Crystal  Case  Method  Remark  Zr 3d5/2 binding energy (referenced to the vacuum level of the adsorbate-free surface, calibrated to one measured line) [eV]
OH-terminated Si(111) (one OH per surface Si atom)  Zr atom (in Cl3Zr; bonded to 3 Cl, and to 3 O of the surface) of reacted ZrCl4 (split into Cl3Zr (on O) and Cl (with no bond to the surface)), coverage 0.87 per nm²  r²SCAN ΔSCF on r²SCAN+rVV10 geometries  its lab check passed, but had no case like this; an idealized termination; its calibration, in a metal, may not carry over; other products may be lower; less sure, as electrons probably drifted into a level that the hole pulls down; less sure for a transition metal in a compound  186.99
bare monoclinic ZrO2(-111)  surface Zr atom (bonded to 6 O, and to S of the adsorbate; 1.3 Å below the adsorbate-free surface's top heavy atom) beside reacted BuSH (split into C4H9S (on Zr) and H (on O)), coverage 0.75 per nm²  PBEsol ΔSCF on r²SCAN+rVV10 geometries  its lab check passed, but had no case like this; its calibration, in a metal, may not carry over; other products may be lower; less sure for a transition metal in a compound  186.19
bare (1̄11) surface of monoclinic HfO₂  Zr atom (in C6H18N3Zr; bonded to 3 N, and to 3 O of the surface) of the adsorbed product of the step Zr(NMe2)4 → Zr(NMe2)3* + NMe2*, coverage 0.76 per nm²  r²SCAN ΔSCF on r²SCAN+rVV10 geometries  its lab check passed, but had no case like this; its calibration, in a metal, may not carry over; the product may have lower forms; less sure for a transition metal in a compound  186.31